- a-Ta₂O₅ with an OH site density of 4.7 sites/nm², bis(ethylcyclopentadienyl)ruthenium adsorbed on a full inhibitor layer of acetic acid (bound by AcOH + OH* → C2H3O2* + H2O; 3.9 per nm²), less one molecule per cell,, 1.27 nm² supercell: transition-state theory on optB88-vdW//r²SCAN+rVV10 (remark: not checked against measurements; one patch of a glass that a learned potential made; the slab has a lower form; with estimated vibrations) activation energy for molecular desorption from the Arrhenius equation at 250 °C 1.59 eV, log10[k_des,mol (s⁻¹)] at 150 °C -0.7, log10[k_des,mol (s⁻¹)] at 250 °C 3.0, log10[k_des,mol (s⁻¹)] at 350 °C 5.4
- diamond cubic Si (space group Fd-3m), Rh on Si's site, net spin 0 μB at charge +1 and 1 μB at charge 0: DD-r²SCAN (remark: such values missed their lab check) spectral width of the emission at T = 0 K (e⁻ capture, initial q = +1) 0.12 eV, full width at half maximum of the emission band at 0 K for hole capture at charge 0 0.12 eV
- SiH₃F* on Mo(321): detailed balance with unit sticking on RPBE//rev-vdW-DF2 (remark: the same calculation in rev-vdW-DF2 missed its lab check on binding energies; some starts fell apart, so it may be short-lived) log10 of the desorption rate constant in s⁻¹ at 200 °C -1.8, log10 of the desorption rate constant in s⁻¹ at 300 °C 1.4, log10 of the desorption rate constant in s⁻¹ at 400 °C 3.6
- short-circuited NiSi₂(111)/wz-Al₀.₆₇Sc₀.₃₃N(0001)/NiSi₂(111) heterostructure with each electrode terminated by its Si plane, 8 cation planes thick, ordered alloy with zigzag chains of the rarer cation, fluorite-type NiSi2 strained to fit the film, abrupt single-domain model: r²SCAN+rVV10 (remark: not checked against measurements) Ez in the film (+z along the out-of-plane polarization) 0.7 MV/cm
- (-111) surface of β-ZrF₄, ligand transfer F* + BCl3 → Cl* + BFCl2, which hands Cl to a top Zr atom (originally bonded to 6 F), 1.80 nm² surface cell: HSE06-D3(BJ)//r²SCAN+rVV10 (remark: r2SCAN+rVV10 missed its lab check on barriers) ΔE‡ relative to the adsorbed state 0.52 eV, energy of the transition state relative to the isolated reactants -0.02 eV, barrier for the reverse step, starting from the adsorbed products 0.77 eV, overall barrier including desorption (largest rise from any state to a later one) 0.52 eV
- a-WO₃ surface (4.1 OH nm⁻²) representing the native oxide of tungsten, MoOCl4 adsorbed, A = 1.46 nm², P = 10 Pa: transition-state theory on ωB97M-V//r²SCAN+rVV10 (remark: not checked against measurements; one patch of a glass that a learned potential made) log10 of the fractional coverage of physisorbed or chemisorbed intact molecules in equilibrium with the gas at 250 °C, not counting reactions -4.0
- one Ga adatom on free-standing monolayer h-BN with a four-atom hole (one N and its three neighbours) whose 6 rim atoms each carry one H: RPBE on r²SCAN+rVV10 geometries (remark: not checked against measurements) Eb for penetration through the sheet, from the landing site 1.25 eV
- all-amorphous HfO₂-on-InGaZn₄O₇ stack, Ga atom (bonded to 5 O at 1.86 to 2.00 Å; 5.9 Å into the amorphous InGaZn4O7 from the interface) in a stack: HSE06 (remark: one small model of the interface) ground-state intrinsic atomic orbital charge q_IAO of Ga 0.98 e
- Ni(acac)2 adsorbed on Al/Ni-terminated NiAl(110) precovered with 12.2 Al per nm², 1.64 nm² cell, acac: acetylacetonate: r²SCAN+rVV10//rev-vdW-DF2 (remark: the same calculation in rev-vdW-DF2 missed its lab check on clean surfaces; an adsorbed state may be short-lived; it binds differently on the clean surface) ΔΔE_ads vs. clean surface (positive = weaker binding) -1.20 eV
- elementary step MoNI* → MoI* + N* over Mo/N-terminated β-Mo₂N(001): rev-vdW-DF2 (remark: this method missed its lab check; the barrier may be far too high, as the path may not begin at the reactant's lowest pose) ETS − EIS, with the adsorbed reactant as initial state 1.19 eV
- amorphous In-Zn mixed oxide with a molar In-to-Zn ratio of 5:1, O atom (bonded to 3 In at 2.04 to 2.10 Å), pristine structure from quench run 1: r²SCAN with semicore states (remark: such values missed their lab check; a learned potential made the glass) ¹⁷O quadrupolar coupling constant C_Q 5.02 MHz
- α-AlF₃(01-12), five-coordinated site, reaction Al* + F* + HNMe2(g) → Al(NMe2)* + HF(g) at a top Al atom (originally bonded to 5 F), 1.92 nm² surface cell: HSE06-D3(BJ)//r²SCAN+rVV10 (remark: not checked against measurements; a state may be metastable) ligand uptake energy (negative = exothermic) 1.22 eV